r²SCAN run on Aurivillius-phase CaBi2Nb2O9 finished: ε_∞ (r2SCAN) = 5.54
r²SCAN run on Li2V4O11 [C2/m, no. 12] finished: ε_∞ (r2SCAN) = 5.19
r²SCAN run on orthorhombic PrScO3 finished: ε_∞ (r2SCAN) = 4.57
r²SCAN run on CdC2O4 [P2_1/c, no. 14] finished: ε_∞ (r2SCAN) = 3.03
r²SCAN run on MgGa10O16 [R3m, no. 160] finished: ε_∞ (r2SCAN) = 3.71
r²SCAN run on Tl4SiS4 [Cc, no. 9] finished: ε_∞ (r2SCAN) = 7.25
r²SCAN run on GaSe2 [P-1] finished: ε_∞ (r2SCAN) = 6.67
r²SCAN run on Rb3SbSe4 [Pnma] finished: ε_∞ (r2SCAN) = 4.22
r²SCAN run on La2MgPdO6 [P2_1/c, no. 14] finished: ε_∞ (r2SCAN) = 5.51
r²SCAN run on Na2CN2 [I4/mmm, no. 139] finished: ε_∞ (r2SCAN) = 2.21
r²SCAN run on Mg2In2S5 [P-3m1, no. 164] finished: ε_∞ (r2SCAN) = 5.26
r²SCAN run on KHg2Cl5 [P21/m] finished: ε_∞ (r2SCAN) = 3.40
r²SCAN run on Ag2MgGeO4 [I-4] finished: ε_∞ (r2SCAN) = 4.13
r²SCAN run on K2SeS2 [Cmc21] finished: ε_∞ (r2SCAN) = 4.57
r²SCAN run on Ra5Ta4O15 [P-3m1] finished: ε_∞ (r2SCAN) = 4.38
r²SCAN run on PbZrO4 [P2/c] finished: ε_∞ (r2SCAN) = 5.38